| crystal | space group | method | result |
|---|---|---|---|
| AlPdSc₂ | P4/mmm, tetragonal | r2SCAN | Vzz(Sc) -1.41 ×10²¹ V/m²; EFG asymmetry parameter η at the Sc site 0.98; absolute value of eQV_zz/h at the scandium nucleus 7.48 MHz; highest Sc NQR frequency 1.44 MHz; Vzz(Pd) 4.63 ×10²¹ V/m²; EFG asymmetry parameter η at the Pd site 0.00 |
| Nb₃TaTi | C2/m, monoclinic | r2SCAN | Vzz(Ti) -0.32 ×10²¹ V/m²; EFG asymmetry parameter η at the Ti site 0.71; absolute value of eQV_zz/h at the titanium nucleus 1.88 MHz; highest Ti NQR frequency 0.382 MHz; Vzz(Ta) 1.06 ×10²¹ V/m²; EFG asymmetry parameter η at the Ta site 0.38 |
| UMn₂Rb₂S₆ | C2/m, monoclinic | r2SCAN+rVV10 | Vzz(Rb) -8.36 ×10²¹ V/m²; EFG asymmetry parameter η at the Rb site 0.14; absolute value of eQV_zz/h at the rubidium nucleus 27.0 MHz; highest Rb NQR frequency 13.5 MHz; Vzz(Mn) 0.83 ×10²¹ V/m²; EFG asymmetry parameter η at the Mn site 0.79 |
| AgBi3 | Imm2 | r2SCAN+rVV10 | Vzz(Ag) -2.26 ×10²¹ V/m²; EFG asymmetry parameter η at the Ag site 0.10 |
| Ba3Sc2O5I2 | I4/mmm | r2SCAN+rVV10 | Vzz(Sc) 4.99 ×10²¹ V/m²; EFG asymmetry parameter η at the Sc site 0.00; absolute value of eQV_zz/h at the scandium nucleus 26.5 MHz; highest Sc NQR frequency 5.69 MHz; Vzz(I) 11.0 ×10²¹ V/m²; EFG asymmetry parameter η at the I site 0.00 |
| BaSbF₇ | P-1, triclinic | r2SCAN | Vzz(Ba) -10.7 ×10²¹ V/m²; EFG asymmetry parameter η at the Ba site 0.89; absolute value of eQV_zz/h at the barium nucleus 61.2 MHz; highest Ba NQR frequency 34.4 MHz; Vzz(Sb) -1.13 ×10²¹ V/m²; EFG asymmetry parameter η at the Sb site 0.62 |
| Fe₂Cu₂Ge₄O₁₃ | P2₁/m, monoclinic | r2SCAN+U | Vzz(Cu) -13.5 ×10²¹ V/m²; EFG asymmetry parameter η at the Cu site 0.27; absolute value of eQV_zz/h at the copper nucleus 72.0 MHz; highest Cu NQR frequency 36.4 MHz; Vzz(Fe) -3.46 ×10²¹ V/m²; EFG asymmetry parameter η at the Fe site 0.62 |
| SnRhTi | P6₃/mmc, hexagonal | r2SCAN | Vzz(Sn) 14.0 ×10²¹ V/m²; EFG asymmetry parameter η at the Sn site 0.00 |